With r²SCAN, we obtain for Li2NpSnSe4 (P2/m) a number of electrons in occupied 6d states per Np atom of 2.3, a number of electrons in occupied 5f states per Np atom of 4.0, a Np 5f-band center vs. VBM (occupied states) of -1.64 eV, a number of electrons in occupied 5s states per Sn atom of 1.9, a Sn 5s-band center vs. VBM (occupied states) of -5.54 eV and a number of electrons in occupied 5p states per Sn atom of 1.7. Calculations on Ni₂YLaSi₄ (Amm2) with r²SCAN yield a number of electrons in occupied 3d states per Ni atom of 8.9, a nickel 3d band centre (filled states only, Fermi level at zero) of -2.51 eV, a number of electrons in occupied 3p states per Si atom of 2.9 and a silicon 3p band centre (filled states only, Fermi level at zero) of -3.55 eV. With r²SCAN+rVV10, we obtain for Rb3La3PuSe8 (R-3m) a number of electrons in occupied 4p states per Rb atom of 6.0, a Rb 4p-band center vs. VBM (occupied states) of -10.23 eV, a number of electrons in occupied 5d states per La atom of 1.7, a number of electrons in occupied 4f states per La atom of 0.2, a La 4f-band center vs. VBM (occupied states) of -0.80 eV and a number of electrons in occupied 6d states per Pu atom of 2.4. With r²SCAN, we obtain for Pd₅NiAs (P4/mmm) a number of electrons in occupied 4p states per As atom of 3.4 and an arsenic 4p band centre (filled states only, Fermi level at zero) of -4.97 eV. Calculations on Mn₄MoHf (F4̄3m) with r²SCAN yield a number of electrons in occupied 5d states per Hf atom of 3.2, a hafnium 5d band centre (filled states only, Fermi level at zero) of -2.10 eV, a number of electrons in occupied 4d states per Mo atom of 5.5, a molybdenum 4d band centre (filled states only, Fermi level at zero) of -1.69 eV, a number of electrons in occupied 3d states per Mn atom of 5.7 and a manganese 3d band centre (filled states only, Fermi level at zero) of -2.90 eV. With r²SCAN+rVV10, we obtain for ScRbGeS₃ (P2₁/m) a number of electrons in occupied 3p states per S atom of 4.8 and a S 3p-band center vs. VBM (occupied states) of -2.88 eV. With r²SCAN, we obtain for In₆NiCa (P4/mmm) a number of electrons in occupied 3d states per Ni atom of 8.9, a nickel 3d band centre (filled states only, Fermi level at zero) of -1.85 eV, a number of electrons in occupied 5s states per In atom of 1.1, an indium 5s band centre (filled states only, Fermi level at zero) of -5.86 eV, a number of electrons in occupied 5p states per In atom of 2.2 and an indium 5p band centre (filled states only, Fermi level at zero) of -3.24 eV. With r²SCAN, we obtain for PbRbIO₆ (P6₃22) a number of electrons in occupied 4p states per Rb atom of 6.0, a Rb 4p-band center vs. VBM (occupied states) of -7.82 eV, a number of electrons in occupied 6s states per Pb atom of 1.0, a Pb 6s-band center vs. VBM (occupied states) of -6.85 eV, a number of electrons in occupied 6p states per Pb atom of 0.9 and a Pb 6p-band center vs. VBM (occupied states) of -3.44 eV. With r²SCAN, we obtain for YSc2Pt3 (P4/mmm) a number of electrons in occupied 4d states per Y atom of 2.1, an yttrium 4d band centre (filled states only, Fermi level at zero) of -2.96 eV, a number of electrons in occupied 3d states per Sc atom of 1.8, a scandium 3d band centre (filled states only, Fermi level at zero) of -3.06 eV, a number of electrons in occupied 5d states per Pt atom of 9.0 and a platinum 5d band centre (filled states only, Fermi level at zero) of -3.68 eV. With r²SCAN+rVV10, we obtain for ZrDySb (I4/mmm) a number of electrons in occupied 5p states per Sb atom of 3.7 and an antimony 5p band centre (filled states only, Fermi level at zero) of -3.27 eV. Calculations on Ru₄Sc₁₁ (Fm3̄m) with r²SCAN yield a number of electrons in occupied 3d states per Sc atom of 1.8, a scandium 3d band centre (filled states only, Fermi level at zero) of -1.47 eV, a number of electrons in occupied 4d states per Ru atom of 7.6 and a ruthenium 4d band centre (filled states only, Fermi level at zero) of -1.99 eV. With r²SCAN, we obtain for ZnAuNbTa (Cmm2) a number of electrons in occupied 5d states per Ta atom of 4.2, a tantalum 5d band centre (filled states only, Fermi level at zero) of -1.97 eV, a number of electrons in occupied 4d states per Nb atom of 4.3, a niobium 4d band centre (filled states only, Fermi level at zero) of -2.03 eV, a number of electrons in occupied 5d states per Au atom of 9.7 and a gold 5d band centre (filled states only, Fermi level at zero) of -5.17 eV. Calculations on CrPdF₆ (P1̄) with r²SCAN+U yield a number of electrons in occupied 4d states per Pd atom of 7.9, a Pd 4d-band center vs. VBM (occupied states) of -2.94 eV, a number of electrons in occupied 3d states per Cr atom of 3.8, a Cr 3d-band center vs. VBM (occupied states) of -2.47 eV, a number of electrons in occupied 2p states per F atom of 5.6 and a F 2p-band center vs. VBM (occupied states) of -4.09 eV. With r²SCAN, we obtain for Sn₂Pd₄YLa (R3̄m) a number of electrons in occupied 5d states per La atom of 2.0, a lanthanum 5d band centre (filled states only, Fermi level at zero) of -2.46 eV, a number of electrons in occupied 4f states per La atom of 0.2, a lanthanum 4f band centre (filled states only, Fermi level at zero) of -2.19 eV, a number of electrons in occupied 4d states per Y atom of 2.0 and an yttrium 4d band centre (filled states only, Fermi level at zero) of -2.83 eV. With r²SCAN, we obtain for CuLaSrSi₃ (Fmmm) a number of electrons in occupied 5d states per La atom of 2.3, a lanthanum 5d band centre (filled states only, Fermi level at zero) of -2.37 eV, a number of electrons in occupied 4f states per La atom of 0.2, a lanthanum 4f band centre (filled states only, Fermi level at zero) of -1.96 eV, a number of electrons in occupied 3d states per Cu atom of 9.7 and a copper 3d band centre (filled states only, Fermi level at zero) of -3.62 eV. With r²SCAN+rVV10, we obtain for C₃H₁₂Ag₂Br₂N₆S₃ (P2/c) a number of electrons in occupied 4d states per Ag atom of 9.9, an Ag 4d-band center vs. VBM (occupied states) of -2.84 eV, a number of electrons in occupied 2p states per C atom of 1.9, a C 2p-band center vs. VBM (occupied states) of -6.75 eV, a number of electrons in occupied 2p states per N atom of 4.0 and a N 2p-band center vs. VBM (occupied states) of -6.57 eV. Calculations on NbScSr₂O₆ (P2₁/c) with r²SCAN yield a number of electrons in occupied 3d states per Sc atom of 1.2, a Sc 3d-band center vs. VBM (occupied states) of -2.34 eV, a number of electrons in occupied 4d states per Nb atom of 2.5, a Nb 4d-band center vs. VBM (occupied states) of -3.34 eV, a number of electrons in occupied 2p states per O atom of 5.1 and an O 2p-band center vs. VBM (occupied states) of -1.74 eV. Calculations on CaV₂O₁₀P₂ (Fdd2) with r²SCAN+U yield a number of electrons in occupied 3d states per V atom of 2.9, a V 3d-band center vs. VBM (occupied states) of -3.11 eV, a number of electrons in occupied 3p states per P atom of 1.0, a P 3p-band center vs. VBM (occupied states) of -6.20 eV, a number of electrons in occupied 2p states per O atom of 5.0 and an O 2p-band center vs. VBM (occupied states) of -3.79 eV. Calculations on Zr5TaGe4 (P4/m) with r²SCAN yield a number of electrons in occupied 4d states per Zr atom of 3.1, a zirconium 4d band centre (filled states only, Fermi level at zero) of -1.86 eV, a number of electrons in occupied 5d states per Ta atom of 4.0, a tantalum 5d band centre (filled states only, Fermi level at zero) of -1.59 eV, a number of electrons in occupied 4s states per Ge atom of 1.3 and a germanium 4s band centre (filled states only, Fermi level at zero) of -9.14 eV. With r²SCAN, we obtain for Y3PdAg (P-1) a number of electrons in occupied 4d states per Y atom of 2.0, an yttrium 4d band centre (filled states only, Fermi level at zero) of -1.61 eV, a number of electrons in occupied 4d states per Pd atom of 9.2, a palladium 4d band centre (filled states only, Fermi level at zero) of -3.70 eV, a number of electrons in occupied 4d states per Ag atom of 9.7 and a silver 4d band centre (filled states only, Fermi level at zero) of -5.07 eV. Calculations on NaGaTaP₃O₁₂ (R3c) with r²SCAN yield a number of electrons in occupied 3p states per P atom of 1.0, a P 3p-band center vs. VBM (occupied states) of -5.33 eV, a number of electrons in occupied 2p states per O atom of 5.0 and an O 2p-band center vs. VBM (occupied states) of -3.08 eV. Calculations on V₂PtTe₆ (C2/m) with r²SCAN+rVV10 yield a number of electrons in occupied 5p states per Te atom of 4.2 and a tellurium 5p band centre (filled states only, Fermi level at zero) of -2.83 eV. With r²SCAN, we obtain for GaAgCu₂ (Pmmn) a number of electrons in occupied 3d states per Cu atom of 9.8, a copper 3d band centre (filled states only, Fermi level at zero) of -3.09 eV, a number of electrons in occupied 4d states per Ag atom of 9.8, a silver 4d band centre (filled states only, Fermi level at zero) of -5.48 eV, a number of electrons in occupied 4s states per Ga atom of 1.4 and a gallium 4s band centre (filled states only, Fermi level at zero) of -6.96 eV. Calculations on GaInZr₄C₂ (P6̄m2) with r²SCAN yield a number of electrons in occupied 4d states per Zr atom of 2.9, a zirconium 4d band centre (filled states only, Fermi level at zero) of -2.34 eV, a number of electrons in occupied 5s states per In atom of 1.2, an indium 5s band centre (filled states only, Fermi level at zero) of -5.14 eV, a number of electrons in occupied 5p states per In atom of 2.2 and an indium 5p band centre (filled states only, Fermi level at zero) of -2.16 eV. Calculations on CuPdIrS4 (Imma) with r²SCAN yield a number of electrons in occupied 3p states per S atom of 4.5 and a sulfur 3p band centre (filled states only, Fermi level at zero) of -4.23 eV. Calculations on BiY₆P₃Se₂ (C2/m) with r²SCAN yield a number of electrons in occupied 4d states per Y atom of 2.0, a number of electrons in occupied 6s states per Bi atom of 1.5, a bismuth 6s band centre (filled states only, Fermi level at zero) of -11.21 eV, a number of electrons in occupied 6p states per Bi atom of 3.8, a bismuth 6p band centre (filled states only, Fermi level at zero) of -2.50 eV and a number of electrons in occupied 3p states per P atom of 4.0. Calculations on Mg6Sn5Bi (Immm) with r²SCAN yield a number of electrons in occupied 5s states per Sn atom of 1.8, a tin 5s band centre (filled states only, Fermi level at zero) of -7.16 eV, a number of electrons in occupied 5p states per Sn atom of 3.3, a tin 5p band centre (filled states only, Fermi level at zero) of -3.00 eV, a number of electrons in occupied 6s states per Bi atom of 1.9 and a bismuth 6s band centre (filled states only, Fermi level at zero) of -11.32 eV. Calculations on HfTiNi2Cu2Al2 (P-4m2) with r²SCAN yield a number of electrons in occupied 3d states per Cu atom of 9.7, a copper 3d band centre (filled states only, Fermi level at zero) of -3.73 eV, a number of electrons in occupied 3p states per Al atom of 2.7 and an aluminum 3p band centre (filled states only, Fermi level at zero) of -3.35 eV. Calculations on GaPtPd₆ (P4/mmm) with r²SCAN yield a number of electrons in occupied 4d states per Pd atom of 9.3, a palladium 4d band centre (filled states only, Fermi level at zero) of -2.69 eV, a number of electrons in occupied 5d states per Pt atom of 9.0, a platinum 5d band centre (filled states only, Fermi level at zero) of -2.67 eV, a number of electrons in occupied 4s states per Ga atom of 1.2 and a gallium 4s band centre (filled states only, Fermi level at zero) of -6.97 eV. Calculations on AlGaFe₂ (Pmmm) with r²SCAN yield a number of electrons in occupied 3p states per Al atom of 2.4 and an aluminum 3p band centre (filled states only, Fermi level at zero) of -4.18 eV. With r²SCAN+U, we obtain for CoMgSr₃O₆ (C2/c) a number of electrons in occupied 3d states per Co atom of 6.9, a Co 3d-band center vs. VBM (occupied states) of -3.23 eV, a number of electrons in occupied 2p states per O atom of 5.2 and an O 2p-band center vs. VBM (occupied states) of -1.70 eV. Calculations on Ag₄SbTe₂ (C2) with r²SCAN+rVV10 yield a number of electrons in occupied 4d states per Ag atom of 9.8, a silver 4d band centre (filled states only, Fermi level at zero) of -4.64 eV, a number of electrons in occupied 5s states per Sb atom of 1.8, an antimony 5s band centre (filled states only, Fermi level at zero) of -9.28 eV, a number of electrons in occupied 5p states per Sb atom of 3.6 and an antimony 5p band centre (filled states only, Fermi level at zero) of -3.01 eV.